Ti<sub>2</sub>InC MAX phase by r²SCAN + SOC (remark: not checked against measurements) -> A<sub>FS</sub> (sum of spin-up and spin-down) 15.4 Å⁻², Fermi velocity averaged over the Fermi surface 5.30 ×10⁵ m/s, electronic density of states at the Fermi energy, N(E<sub>F</sub>) 0.281 states/(eV atom)